Calculations on the Si–Si complex (Si_Al–Si_Al) in theta-Al2O3 (charge -1, spin 1/2, on the Al site with 4 O at a mean 1.77 Å and the Al site with 6 O at a mean 1.93 Å, about Cs symmetry, nucleus: O with 3 Al at 1.77 to 1.82 Å, 3.25 Å from the atom with the most spin) with PBEsol on HSE06 geometries (remark: this charge is never the stable one) yield an isotropic ¹⁷O hyperfine constant A_iso of -67.4 MHz, an axial component of the ¹⁷O hyperfine tensor, (A∥ − A_iso)/2 of -7.37 MHz, a ¹⁷O nuclear quadrupole coupling e²Qq/h of 3.36 MHz and a net unpaired spin inside the atomic Voronoi polyhedron of 0.055 electrons. Calculations on the etch step (*O)SiF3 + HCl(g) + H2O(g) → *OH + H2O(g) + SiClF3(g) (HCl breaking the last Si-O back bond, with H2O as the proton's relay; once the site has reacted with 2 HF) on low-cristobalite SiO2(101) carrying 4.9 single silanol (≡Si–OH) sites per nm² (1.63 nm² cell) with r2SCAN+rVV10 (remark: not checked against measurements; a proton is already shared or passed in the adsorbed state) yield a total adsorption energy of the two co-adsorbed reactants (negative for exothermic adsorption) of -1.26 eV. Calculations on a Cl atom (in Cl3Zr; bonded to Zr, and to Hf of the surface) of the adsorbed product of the step O-H* + ZrCl4 → O-ZrCl3* + HCl on amorphous HfO2 with 6.7 OH groups/nm² (coverage 0.84 per nm²) with r2SCAN on r2SCAN+rVV10 geometries (remark: one small patch, and a learned potential made the glass; the product may have lower forms) yield a Bader charge on Cl in the ground state of -0.69 e, a Bader charge of Cl with the core hole (hole charge included) of 0.04 e and a core-hole-induced increase in the adsorbate's Bader electron count (overestimates CT) of 0.17. Calculations on the band of the Ge-H stretch of GeH2 bonded to C and Si (the lower in wavenumber of 2 such; one mode per cell) at the reacting site after the step GeH3CH3(g) → GeH2CH3* + H* (at the two atoms of one dimer (bare Si and bare Si)) on clean Si(001)-2×1 (2.4 nm² cell) with DFT-PBEsol (remark: the product may have lower forms) yield a ν̃_harm of 2036 cm-1.